crystal & symmetry & case & method & remark & result \\
\hline
tetragonal MgNiIn5 & P4/mmm & neutral point defect V_In (11-fold site), relative to the pure elements, supercell of 28 atoms & PBEsol & - & E_form 0.43 eV \\
hexagonal Hf6CoIn2 & P-62m & - & PET-OMat-S (machine-learned potential) & - & Voigt–Reuss–Hill shear modulus 50.35 GPa; isotropic Young's modulus in the Voigt–Reuss–Hill (VRH) scheme 129.8 GPa; elastic stiffness c11 161.8 GPa; elastic stiffness c12 82.05 GPa; elastic stiffness c13 69.37 GPa; elastic stiffness c33 159.7 GPa \\
orthorhombic WCrO4 & Cmmm & (010)-oriented surface, d_slab = 10.0 Å & r²SCAN & not the ground state & calculated bandgap energy 0.00 eV \\
rhombohedral ordered Sc2AgIn0.5Al0.5 & R-3m & - & PBEsol & - & formation energy -0.40 eV atom⁻¹ \\
orthorhombic Cd2HgTe3 & Imm2 & (010)-oriented surface, d_slab = 20.7 Å & r²SCAN & - & electron affinity (EA) 4.30 eV \\
orthorhombic Mg4La2PdAu & Amm2 & point defect Cu_Au, 1 of 4 replaced & HSE06 & - & average DOS within approximately ±0.4 eV of the Fermi level 0.486 states/eV per atom \\
CoPt2Ni & - & thin (100)-oriented layer, ~9 Å slab cut parallel to {110} of the tetragonal parent structure, with Sn occupying the outermost Pt sites & HISS & - & magnetic moment 0.85 μ_B/atom \\
tetragonal FePd2Ni5 & I4/mmm & (100)-oriented surface, d_slab = 7.3 Å & PBEsol & - & mean NN distance 2.418 Å; slab thickness d between the centres of the outermost atoms 5.782 Å; smallest interatomic separation 2.350 Å \\
trigonal ordered WS0.5SeTe0.5 & P3m1 & point defect As_Se (site 2 of 2), 1 of 8 replaced & LDA & doubtful: it includes the strain energy of another functional's geometry & substitution energy 1.28 eV \\
rhombohedral Ca4S3 & R-3m & - & PET-OMat-S (machine-learned potential) & - & elastic stiffness c44 24.99 GPa; Hill-averaged Poisson ratio 0.226; polycrystalline longitudinal sound velocity 5.794 km/s; transverse acoustic velocity v_T in polycrystalline form 3.447 km/s; Debye temperature from elastic constants 382.4 K \\
Zr4PtGa & P4/mcc & (101) surface, 4.2 Å film & PBEsol & - & average DOS within approximately ±0.2 eV of the Fermi level 1.189 states/eV per atom \\
Rb2AsOF5 & I4mm & - & HSE06 & - & mean atomic volume 18.2 A^3/atom \\
tetragonal Y4Ni3Bi8 & P-4m2 & neutral point defect Bi_Ni (site 3 of 3), relative to the pure elements, supercell of 30 atoms & PET-OMat-S (machine-learned potential) & - & E_form 2.24 eV \\
orthorhombic Ru5Ir6Co & Immm & (001)-oriented surface, d_slab = 17.0 Å & r²SCAN & - & surface energy 3.27 J/m^2 \\
monoclinic ordered Sn0.5Si3.5Ge3C & Cm & point defect B_C (4-fold site), 1 of 6 replaced & PBEsol & - & lattice constant a 6.534 Å; b 3.773 Å; unit-cell parameter c 25.01 Å; mean distance between the dopant and the closest atom 1.968 Å; relative change in volume per atom 0.418 % \\
orthorhombic La4Pt3Cu & Pmm2 & - & r²SCAN & - & lattice constant a 3.999 Å; b 4.536 Å; unit-cell parameter c 11.17 Å \\